Calculated properties

Within r2SCAN, Ti4NbC4 (space group C2/m) is found to have a mean specific surface energy of the Wulff polyhedron of 2.06 J/m2, a fractional area of the dominant set of symmetry-equivalent faces on the Wulff polyhedron of 65 %, a flatness of the crystal's equilibrium form of 1.053, a particle elongation (Gibbs–Wulff construction) of 1.04, a degree of sphericity of the equilibrium crystal habit of 0.83 and an energy of formation of a 5 nm nanocrystal of -0.708 eV per atom. Within r2SCAN, a Ba8W7MoN24(-1 1 1) slab (space group P1) is found to have a surface energy per unit area of 0.61 J/m2. Pd6Pt3Ga (space group P21/m) was studied in r2SCAN, where its D_calc equals 14.43 g cm⁻³, its formation energy with respect to competing phases equals 14 meV atom⁻¹, its cohesive energy E_c equals 4.66 eV per atom and its DOS(E_F) equals 1.10 per eV per atom. Within r2SCAN, a MgPtIn(2 1 0) slab (space group Pnma) is found to have a WF of 4.18 eV.